solid Pd(C9H5F5NO)2 (C9H5F5NO has SMILES [O-]C(=Cc1ccccn1)C(F)(F)C(F)(F)F), P21/c phase, molecular solid, 2 formula units in each primitive cell by PBE0-D4//rev-vdW-DF2 (remark: the same calculation in rev-vdW-DF2 missed its lab check on differences between like compounds) => electronic sublimation energy (no vibrational corrections) 148.3 kJ/mol, ΔH_subl at 298 K (est., static energy less 2RT) 143.4 kJ/mol, D4 contribution to ΔE_sub (static) 169.2 kJ/mol
the gas-phase dissociative ionization e⁻ + IrH(CO) → IrH + CO⁺ + 2 e⁻ by r2SCAN-D4//ωB97X-D3(BJ) (remark: not checked against measurements; includes a large, rough spin-orbit shift) => thermochemical reaction threshold ΔE(0 K) 16.64 eV
CH3C(CH2)N adsorbate on Mo(111) by optB88-vdW//rev-vdW-DF2 (remark: the same calculation in rev-vdW-DF2 missed its lab check) => formation energy relative to CH4(g), NH3(g) and H2(g) 1.27 eV
Al substituting for Si at the coincidence interface of C54 TiSi2(001) with Si-terminated 3C-SiC(111), solute density one per 0.59 nm², 3:7 coincidence cell, 10.7° rotation, SiC strained by 1.6% and 1%, cell setting with a shortest and c longest by r2SCAN meta-GGA (remark: not checked against measurements; an idealized interface, with no sites tried inside the SiC; includes a transfer of charge that parted faces wouldn't have) => energy of segregation to the SiC free surface created by fracture, from a substitutional site in bulk TiSi2 (negative if exothermic) -1.08 eV
the aqueous cleavage of the Si-O bond of Si(CH3)2-O in the ring Si(CH3)2O(SiH2O)2 (a cluster model of a low-k organosilicate) by HF, 3 further explicit waters, etchant at 1 mol/L, associative path by r2SCAN-D4/SMD//B3LYP-D4 (remark: this method missed its lab check; in ωB97M-V/SMD it lies below a neighboring minimum, so is no barrier from that side) => G(TS1) − ΣG(isolated reactants) at 25 °C (Si–F bond formation and 2 H transfers) 75.5 kJ/mol, Gibbs free energy of TS2 (Si–O bond cleavage with 2 H transfers) relative to the separated reactants at 25 °C 78.9 kJ/mol
solid Co(C8H5F3NO)3 (C8H5F3NO has SMILES [O-]C(=Cc1ccccn1)C(F)(F)F), P21/c phase, molecular solid, 4 formula units in each primitive cell by r2SCAN-D4//rev-vdW-DF2 (remark: the same calculation in rev-vdW-DF2 missed its lab check on differences between like compounds) => electronic sublimation energy (no vibrational corrections) 159.8 kJ/mol, ΔH_subl at 298 K (est., static energy less 2RT) 154.8 kJ/mol, D4 contribution to ΔE_sub (static) 96.0 kJ/mol
bare α-Al2O3(0001), reaction InMe3 → InMe2* + Me* (dissociative adsorption), simulation box cross-sectional area: 1.37 nm2 by HSE06-D3(BJ)//r2SCAN+rVV10 => calculated E_gap (thin slab, incl. surface states, before reaction) 6.16 eV, E_HOMO (slab, vs. vacuum, before reaction) -7.44 eV, lowest unoccupied energy level of the starting slab with respect to vacuum -1.28 eV
third transition state in the aqueous cleavage of the Hf-O bond of Hf(OH)3-OSi(OH)3 (a cluster model of a silicate of Hf) by H3PO4, 3 further explicit waters, etchant at 1 mol/L, a path on which the metal first binds the new group; at this point: Hf-O breaks by B3LYP-D4/C-PCM => length of the Hf–O bond to the leaving group 3.179 Å, imaginary-mode frequency ν_i (magnitude) 74 cm⁻¹